First-principles data

With HSE06, we obtain for Mg2HgZnSe4 (space group I-42m) a theoretical least direct gap of 2.09 eV, a density of 5.00 g/cm³ and an energy above competing phases of 11 meV/atom.

Calculations on Ca₂GaAlO₅ (calcium gallium aluminum oxide) (space group No. 46) with HSE06 yield a theoretical least direct gap of 4.56 eV and a theoretical band gap with spin-orbit coupling of 4.56 eV.

Calculations on RbLaW2O8 (space group C2/m) with HSE06 yield a theoretical least direct gap of 5.24 eV.

Calculations on ZrNbO₄F (space group No. 17) with r2SCAN yield a theoretical least direct gap of 1.18 eV.

Calculations on NaLaPdO₃ (sodium lanthanum palladium oxide) (space group No. 12) with HSE06 yield a theoretical least direct gap of 2.49 eV.

Calculations on norsethite barium magnesium carbonate (space group No. 167) with HSE06 yield a theoretical least direct gap of 6.28 eV.

With HSE06, we obtain for CdInCrS₄ (cadmium indium chromium sulfide) (space group No. 74) a theoretical least direct gap of 2.52 eV and a theoretical band gap with spin-orbit coupling of 2.40 eV.

With HSE06+D3, we obtain for Na₂PtSe₂ (sodium platinum selenide) (space group No. 36) a theoretical least direct gap of 2.47 eV, a theoretical band gap with spin-orbit coupling of 1.84 eV, a density of 6.38 g/cm³ and an energy above competing phases of -47 meV/atom.

With HSE06, we obtain for Ba₃(BO₃)P (space group No. 194) a theoretical least direct gap of 2.52 eV.

With HSE06, we obtain for C₅H₉ON (space group No. 14) a theoretical least direct gap of 6.17 eV.

Calculations on Mg₂CdWO₆ (magnesium cadmium tungsten oxide) (space group No. 4) with r2SCAN yield a theoretical least direct gap of 3.45 eV.

With HSE06, we obtain for Mn₃Nb₆O₁₁ (manganese niobium oxide) (space group No. 164) a theoretical least direct gap of 1.67 eV and a theoretical band gap with spin-orbit coupling of 1.27 eV.

Calculations on Y₂ScN₃ (yttrium scandium nitride) (space group No. 164) with HSE06 yield a theoretical least direct gap of 1.63 eV, a theoretical band gap with spin-orbit coupling of 0.97 eV, a density of 5.45 g/cm³ and an energy above competing phases of 52 meV/atom.

With HSE06, we obtain for ordered ZnTe₀.₂₅Se₀.₇₅ (space group No. 121) a theoretical least direct gap of 2.29 eV and a theoretical band gap with spin-orbit coupling of 2.10 eV.

Calculations on Sr₂PdO₃ (strontium palladium oxide) (space group No. 71) with HSE06 yield a theoretical least direct gap of 2.31 eV.

With HSE06, we obtain for CuMg2AlSe4 (space group Pmn21) a theoretical least direct gap of 2.79 eV.

Calculations on Cu₂In₂TeS₃ (space group No. 5) with HSE06 yield a theoretical least direct gap of 1.04 eV.

Calculations on columbite calcium metaniobate with HSE06 yield a theoretical least direct gap of 5.35 eV and a theoretical band gap with spin-orbit coupling of 5.29 eV.

Calculations on wollastonite-type calcium metagermanate with HSE06 yield a theoretical least direct gap of 5.55 eV and a theoretical band gap with spin-orbit coupling of 5.42 eV.

With HSE06, we obtain for HfTeO5 (space group C2/c) a theoretical least direct gap of 4.14 eV.

With HSE06, we obtain for InGeTe₃ (space group No. 148) a theoretical least direct gap of 1.10 eV and a theoretical band gap with spin-orbit coupling of 0.78 eV.

Calculations on AlSiTe₃ (space group No. 162) with HSE06 yield a theoretical least direct gap of 1.88 eV.

Calculations on Tl₂BaCr₂O₈ (thallium barium chromium oxide) (space group No. 166) with HSE06 yield a theoretical least direct gap of 4.05 eV, a density of 5.85 g/cm³ and an energy above competing phases of -2 meV/atom.

With HSE06, we obtain for RbYTe₂ (rubidium yttrium telluride) (space group No. 166) a theoretical least direct gap of 2.98 eV.